| crystal | symmetry | case | method | result |
|---|---|---|---|---|
| Mg2(BO3)F | Pnma | - | DFT (r2SCAN) | vibrational free energy (50 K) 91 meV/atom; vibrational free energy (100 K) 91 meV/atom; vibrational free energy (200 K) 85 meV/atom; vibrational free energy (298 K) 74 meV/atom; vibrational free energy (600 K) 7 meV/atom; vibrational free energy (1000 K) -133 meV/atom |
| orthorhombic ZrIrSi | Pnma, #62 | - | PBEsol + spin-orbit coupling | highest phonon energy 52 meV |
| monoclinic Mn2HfTe4 | C2/m, #12 | temperature: 300 K | r²SCAN+rVV10 | frequency below which heat is carried in 100 nm grains (50%) 46 cm-1; frequency below which heat is carried in 100 nm grains (90%) 110 cm-1 |
| orthorhombic AgCu2PS4 | Pmn2_1, #31 | temperature: 300 K | DFT (r2SCAN) | lattice thermal conductivity (a) 1.3 W/(m K); lattice thermal conductivity (b) 1.2 W/(m K); lattice thermal conductivity (c) 1.3 W/(m K) |